{"compound": "RbNbI₂Cl₄", "space_group": "P1̄, triclinic", "method": "DFT-r2SCAN", "remark": "doubtful", "CBM effective mass [m_e]": 2.03}
{"compound": "Nb4Co4Si3Ge", "space_group": "P-43m", "method": "revTPSS", "CBM effective mass [m_e]": 0.23}
{"compound": "YSc₂AlInN₅", "space_group": "C2/m, monoclinic", "method": "DFT-r2SCAN", "remark": "doubtful", "CBM effective mass [m_e]": 0.51}
{"compound": "Au₂HgO₄", "space_group": "I4₁/a, tetragonal", "method": "DFT-r2SCAN", "CBM effective mass [m_e]": 0.34}